DFT results

formula  space group  case  method  remark  highest optical phonon frequency at Γ [cm^-1]
bismuth copper oxide BiCuO2  R-3m  -  r²SCAN  without LO-TO splitting  628
LiGaGeO4  I-4  -  PBEsol  without LO-TO splitting  781
KMg4PAs2  P4/mmm  -  HSE06  without LO-TO splitting  328
yttrium scandium indium nitride YSc2In2N5  I4/mmm  -  PBEsol  without LO-TO splitting  604
barium titanium lead oxide Ba2TiPbO6  P4/mmm  -  MACE-MPA-0 (machine-learned potential)  without LO-TO splitting  643
Al6As3Sb2Bi  C2/m  -  SevenNet-0 (machine-learned potential)  without LO-TO splitting  222
tantalum iron arsenide TaFeAs  P-62m  -  r²SCAN  doubtful: it relaxed to a cell whose proportions differ from the given one's by over 8%; without LO-TO splitting  293
Hf2ZrNbO8  P-42m  -  MACE-MPA-0 (machine-learned potential)  without LO-TO splitting  682
sodium plutonium oxide Na3PuO4  Fmmm  +1.2% biaxial strain in the (001) plane  PET-OMat-S (machine-learned potential)  without LO-TO splitting  592
intermetallic Ag2Cu5  I4/mmm  started as I4/mmm  EAM (force field)  without LO-TO splitting  248
lanthanum iridium palladium silicide La2Ir3PdSi4  P-4m2  -  PBEsol  without LO-TO splitting  362
C2N2O6S2  C2/c  at 1.5 GPa  r²SCAN+D3(BJ)  without LO-TO splitting  1724
boron sulfide  P3121  -  MACE-MPA-0+D3(BJ) (machine-learned potential)  without LO-TO splitting  903
manganese titanium aluminum sulfide Mn2Ti3AlS8  R-3m  -  PET-OMat-S (machine-learned potential)  without LO-TO splitting  375
PbSrSbBr  R3m  -  rev-vdW-DF2  without LO-TO splitting  136
lead hafnium selenide PbHfSe3  Amm2  -  PET-MAD-S 1.6 (machine-learned potential)  without LO-TO splitting  214